With r2SCAN, we obtain for ZnNbN [P3m1] (remark: the magnetic order is undecided) a net spin moment of 0.00 Bohr magnetons per atom.
Calculations on InAl2TiO6 [R-3] with r2SCAN+U yield an E_f of -2.96 eV/atom.
With r2SCAN, we obtain for ScV2Ge [Cmcm] (remark: the magnetic order is undecided) a max. atomic moment of 1.33 Bohr magnetons, a Js of 0.07 T and a Fermi-level spin polarization magnitude of 20 %.
With r2SCAN, we obtain for YMnNi2As2 [P-3m1] a stabilisation energy of spiral magnetic order with respect to the lowest-energy collinear order of 0.0 meV per magnetic atom, a spin-spiral rotation angle per unit length of 0 ° per nm and a canting angle from collinear alignment of the spin spiral's closest spins that rotate relative to each other of 0.00 °.
Calculations on MgCdZnO3 [P3m1] with r2SCAN yield a max. atomic moment of 0.26 Bohr magnetons, a Js of 0.01 T, a Fermi-level spin polarization magnitude of 66 % and a min(E_non-FM) − EFM of 23 meV per magnetic atom.
Calculations on MgSi2Se5 [I-4m2] with r2SCAN+rVV10 yield a calculated electronic band gap of 0.90 eV.
Calculations on RbCeHgO3 [P-1] with r2SCAN yield a mass density of 6.62 g/cm3, a decomposition energy ΔEd (compound minus competing phases) of 75 meV per atom and an energy of cohesion of 4.55 eV/atom.
Calculations on Nb3MnC [P4/nmm] with r2SCAN yield an E_f of -0.20 eV/atom.
Calculations on Mg3NTe2 [P-3m1] with r2SCAN+rVV10 yield a net spin moment of 0.00 Bohr magnetons per atom.
Calculations on Zr3MoN6 [C2/m] with r2SCAN yield an E_f of -1.09 eV/atom.
With r2SCAN+rVV10, we obtain for Sc3Zr3Si2P4S24Cl [P1] an E_f of -1.13 eV/atom.
With PBEsol+DMFT at 600 K with a fixed double counting, paramagnetic, we obtain for Hf3Fe3Ga2Si [P-62m] (double counting: fixed, bands: pbesol, kelvin: 600) a DMFT-calculated electronic gap of the paramagnet of 0.0 eV, an effective mass enhancement from dynamical mean-field theory of 1.91, a Sommerfeld coefficient γ per formula unit from DMFT of 31.0 mJ/(mol K²), a largest PM-state long-lived site magnetic moment along one axis calculated with DMFT of 0.70 Bohr magnetons and a maximum DMFT instantaneous local moment √⟨m_z²⟩ of 1.89 Bohr magnetons.
Calculations on Ta2VO6 [P4_2/mnm] (double counting: following, bands: pbesol, kelvin: 600) with PBEsol+DMFT at 600 K yield a magnetic-ion character at the poorer band edge in DMFT, set to 0 if gapless or if a wide band determines the gap of 9 %.
Calculations on BaCoGaN2 [C2/c] with r2SCAN yield an average volume per atom of 15.9 A^3/atom.
Calculations on TiSe2 [Fd-3m] with r2SCAN+rVV10 yield a net spin moment of 0.00 Bohr magnetons per atom.
With r2SCAN+rVV10, we obtain for Bi2Ni2S5 [C2/m] an average volume per atom of 20.1 A^3/atom.
With r2SCAN, we obtain for BaMo2O6 [P-1] an E_f of -2.48 eV/atom.
With r2SCAN+rVV10, we obtain for Ba2CuZrN3 [Pmma] a mass density of 5.60 g/cm3, a decomposition energy ΔEd (compound minus competing phases) of 83 meV per atom and an energy of cohesion of 5.19 eV/atom.
Calculations on the Ge5Si3O16 (110) surface [Cmmm] with r2SCAN yield an E_surf of 1.21 J/m².
With HSE06 fit to orders, we obtain for Mg3NiFe2O4(BO3)2 [Pbam] (transition: Curie) a Curie–Weiss temperature ΘCW from a spin-model fit to HSE06 energies of magnetic orders of 26 K.
Calculations on CrNbRuSe6 [R3m] with r2SCAN+rVV10 yield a calculated electronic band gap of 0.00 eV.
With r2SCAN, we obtain for ScKr2F7 [P4mm] a net spin moment of 0.00 Bohr magnetons per atom.
With PBEsol+DMFT at 600 K with U = 6.4 eV and a fixed double counting, paramagnetic, we obtain for Ta2MoFe6 [P63/mmc] (u: 6.4, double counting: fixed, bands: pbesol, kelvin: 600) a DMFT-calculated electronic gap of the paramagnet of 0.0 eV, an effective mass enhancement from dynamical mean-field theory of 2.00, a Sommerfeld coefficient γ per formula unit from DMFT of 91.7 mJ/(mol K²), a largest PM-state long-lived site magnetic moment along one axis calculated with DMFT of 0.89 Bohr magnetons and a maximum DMFT instantaneous local moment √⟨m_z²⟩ of 2.01 Bohr magnetons.
Calculations on Co9Si [R-3m] with r2SCAN yield a bulk elastic modulus of 208 GPa.